HSE06-D3(BJ) on r²SCAN+rVV10 geometries predicts that a bilayer of α-In2Se3 (fourfold side up) on α-In2Se3 (fourfold side down) in AbBcA AcBbA stacking (at +4% biaxial strain, sites lettered from the bottom, anions in capitals) (remark: not checked against measurements; sensitive to the layer spacing, which this method didn't relax) has a stacking energy ΔE_stack relative to the AbBcA BaCcB registry of 196.00 meV per unit cell.
HSE06 (relaxed in HSE06) predicts that N_O in amorphous In-Ga-Zn-O (In:Ga:Zn = 1:2:1) (site: O, original bonds: O–Ga 1.85 Å, O–Ga 1.86 Å, O–In 2.22 Å) (remark: a learned potential made the glass; not checked against measurements, and a related check on crystals missed; one site in one model; includes a lasting rearrangement of the glass) has an O-vacancy filling reaction energy vs. ½N₂ (q_empty = 0, q_filled = -1, E_F at CBM, favorable below zero) of -0.33 eV and an O-vacancy filling reaction energy vs. ½N₂ (q_empty = +2, q_filled = -1, E_F at CBM, favorable below zero) of 0.32 eV.